DFT results

| crystal | space group | system | method | remark | formation energy [eV atom⁻¹] |
|---|---|---|---|---|---|
| orthorhombic BaAgFeAs2 | No. 22 | - | r2SCAN meta-GGA | doubtful: it includes the strain energy of another functional's geometry | -0.57 |
| hexagonal B4N3P | No. 187 | - | PET-OMat-S+D3(BJ) (machine-learned potential) | - | -0.29 |
| TaWCN | R3m | - | DFT (PBE) | doubtful: it includes the strain energy of another functional's geometry | -0.43 |
| tetragonal MgCd2Mn3Te6 | No. 123 | - | DFT (PBE) | doubtful: it includes the strain energy of another functional's geometry | -0.21 |
| monoclinic Nb3AsP2 | No. 8 | 50% unlike-species pairs, Cm ordering | PET-MAD-S 1.6 (machine-learned potential) | - | -1.00 |
| orthorhombic ordered Hf0.5Ti0.5C | No. 59 | - | DFT (PBE) | - | -0.95 |
| CdGe2Br6 | P-3m1 | - | optB88-vdW | - | -1.00 |
| monoclinic HfCoIr2Si4 | No. 6 | - | DFT (PBEsol) | - | -0.63 |
| orthorhombic CoNiB2 | No. 31 | - | DFT (PBE) | doubtful: it includes the strain energy of another functional's geometry | -0.29 |
| PbSn | P4/mmm | - | MACE-MPA-0 (machine-learned potential) | - | 0.14 |
| orthorhombic AlTaO4 | No. 65 | - | DFT (PBEsol) | - | -2.98 |
| ordered HfS0.5Se1.5 | - | 2D slab | DFT (PBEsol) | doubtful: it includes the strain energy of another functional's geometry | -1.42 |
| rhombohedral YScO3 | No. 167 | - | DFT (PBE) | - | -3.47 |
| NbSe2 | - | 2D slab | DFT (PBE) | - | -0.84 |
| Sr2BiTaO6 | P21/c | - | LAK | doubtful: it includes the strain energy of another functional's geometry | -2.70 |
| orthorhombic IrRuSi2 | No. 31 | - | SCAN | doubtful: it includes the strain energy of another functional's geometry | -0.70 |